First-principles data

LiCNS (P63mc), Pb substituting for Li, 1 in 8 by r2SCAN meta-GGA -> total spin magnetic moment of the cell 1 μ_B, maximum spin magnetic moment on a single atom 0.249 μ_B
magnesium cyanamide (MgCN2) (R-3m, #166), neutral Mg vacancy defect (Vac_{Mg}), 32-atom cell by mBJ -> total spin magnetic moment of the cell 2 μ_B, maximum spin magnetic moment on a single atom 0.203 μ_B
Cr4S3Se3 (R3, #146), neutral Cr vacancy defect (Vac_{Cr}) (site 1 of 4), 30-atom cell by r2SCAN meta-GGA (remark: doubtful: the moment doesn't fit the electron count, so bands are partly filled on this k-mesh) -> total spin magnetic moment of the cell 1.083 μ_B, maximum spin magnetic moment on a single atom 2.991 μ_B
MgZnSn2O6 (R3, #146), Bi incorporated on the Sn sublattice (Bi_{Sn}) (site 2 of 2), 1 in 8 by RPBE -> total spin magnetic moment of the cell 0.926 μ_B, maximum spin magnetic moment on a single atom 0.152 μ_B
HCdOCl (P63mc, #186), N incorporated on the O sublattice (N_{O}), 1 in 8 by DFT (PBE) -> total spin magnetic moment of the cell 1 μ_B, maximum spin magnetic moment on a single atom 0.565 μ_B
Ba2ZrTiO6 (Pmm2, #25), In incorporated on the Ti sublattice (In_{Ti}), 1 in 4 by DFT (PBEsol) (remark: doubtful: the moment doesn't fit the electron count, so bands are partly filled on this k-mesh) -> total spin magnetic moment of the cell 0.734 μ_B, maximum spin magnetic moment on a single atom 0.066 μ_B
BN (Cmc21), neutral B vacancy, under +1% of biaxial strain in the (11-20) plane, 32-atom cell by DFT-LDA -> total spin magnetic moment of the cell 2.969 μ_B, maximum spin magnetic moment on a single atom 0.341 μ_B
Al2TaNbO8 (Cm, #8), Zn incorporated on the Al sublattice (Zn_{Al}) (site 1 of 2), 1 in 6 by DFT (PBEsol) -> total spin magnetic moment of the cell 1 μ_B, maximum spin magnetic moment on a single atom 0.250 μ_B
LaSc2RuO6 (R3, #146), N incorporated on the O sublattice (N_{O}) (3-fold site), 1 in 24 by r2SCAN meta-GGA -> total spin magnetic moment of the cell 5 μ_B, maximum spin magnetic moment on a single atom 0.904 μ_B
dolomite CaMgC2O6, Ga incorporated on the C sublattice (Ga_{C}), 1 in 8 by DFT (PBEsol) -> total spin magnetic moment of the cell 1 μ_B, maximum spin magnetic moment on a single atom 0.152 μ_B
In2AlPAs2 (Cm, #8), neutral In vacancy defect (Vac_{In}), 30-atom cell by PBEsol+D3 -> total spin magnetic moment of the cell 0.936 μ_B, maximum spin magnetic moment on a single atom 0.334 μ_B
MgF2 (Imma), neutral F interstitial, 24-atom cell by DFT-LDA -> total spin magnetic moment of the cell 1 μ_B, maximum spin magnetic moment on a single atom 0.470 μ_B
MnNiF4 (Cmmm), neutral F vacancy (next to 1 Mn and 2 Ni), 24-atom cell by DFT (PBEsol) (remark: not the ground state) -> total spin magnetic moment of the cell 27 μ_B, maximum spin magnetic moment on a single atom 4.566 μ_B
sodium iron arsenide (NaFeAs) (P4/nmm, #129), neutral Na vacancy defect (Vac_{Na}), 24-atom cell by DFT (PBE) (remark: doubtful: the cells may be in different spin or electronic states, so their differences needn't come from the stated change) -> total spin magnetic moment of the cell 0.874 μ_B
CsLaS2 (R-3m, #166), neutral S vacancy defect (Vac_{S}), under +2% of biaxial strain in the (0001) plane (on the ordered crystal's own axes), 28-atom cell by PBE+D3(BJ) (remark: doubtful: the moment doesn't fit the electron count, so bands are partly filled on this k-mesh) -> total spin magnetic moment of the cell 0.876 μ_B, maximum spin magnetic moment on a single atom 0.191 μ_B
HfZrSnSe6 (P3m1), As substituting for Se (site 6 of 6), 1 in 24 by vdW-DF-cx (remark: doubtful) -> total spin magnetic moment of the cell 0.334 μ_B, maximum spin magnetic moment on a single atom 0.035 μ_B
SiGe5N8 (Pm), neutral N vacancy (site 4 of 8), 28-atom cell by DFT (PBE) (remark: doubtful: the moment doesn't fit the electron count, so bands are partly filled on this k-mesh) -> total spin magnetic moment of the cell 0.557 μ_B, maximum spin magnetic moment on a single atom 0.054 μ_B
alpha-Ga4GeO8, Zn incorporated on the Ga sublattice (Zn_{Ga}) (6-fold site), 1 in 8 by DFT (PBEsol) -> total spin magnetic moment of the cell 1 μ_B, maximum spin magnetic moment on a single atom 0.115 μ_B
Li4OI2, neutral Li vacancy defect (Vac_{Li}) (9-fold site) in a sheet, 28-atom cell by DFT-LDA (remark: doubtful: the moment doesn't fit the electron count, so bands are partly filled on this k-mesh) -> total spin magnetic moment of the cell 0.611 μ_B, maximum spin magnetic moment on a single atom 0.172 μ_B
nickel(II) oxide (NiO) (R-3m, #166), neutral H interstitial (H_{i}), 28-atom cell by LAK -> total spin magnetic moment of the cell 0.998 μ_B, maximum spin magnetic moment on a single atom 1.585 μ_B
InGaS3 (Cm, #8), Ti incorporated on the Ga sublattice (Ti_{Ga}), 16.7% Ti by DFT (PBE) -> total spin magnetic moment of the cell 0.992 μ_B, maximum spin magnetic moment on a single atom 0.609 μ_B
Ga3Al2N5 (I-4m2), Zn substituting for Al, 10% Zn by DFT (PBEsol) (remark: doubtful) -> total spin magnetic moment of the cell 0.495 μ_B, maximum spin magnetic moment on a single atom 0.046 μ_B
GaAlAs2 (Cm, #8), neutral Ga vacancy defect (Vac_{Ga}) (site 2 of 3), 36-atom cell by DFT-LDA (remark: doubtful: the moment doesn't fit the electron count, so bands are partly filled on this k-mesh) -> total spin magnetic moment of the cell 0.862 μ_B, maximum spin magnetic moment on a single atom 0.105 μ_B
alpha-silicon nitride (P31c, #159), S incorporated on the N sublattice (S_{N}) (site 3 of 4), 1 in 16 by WC -> total spin magnetic moment of the cell 1 μ_B, maximum spin magnetic moment on a single atom 0.375 μ_B